V5Mn5Si6 in P31m, in the unit cell of Nb5Mn5Si6 by DFT-PBE => density of states within about 0.4 eV of the Fermi level 0.890 states/eV per atom, spin polarisation near the Fermi level -3.77 %, largest spin moment on one atom 3.043 μB
ordered NiGe0.5Si0.5 in Pmm2, uniaxial strain ∥ [100]: +1.5% by DFT-PBEsol => density of states within about 0.4 eV of the Fermi level 0.294 states/eV per atom, energy relative to the unstrained cell 0.432 meV/atom, uniaxial stress, positive in tension 0.606 GPa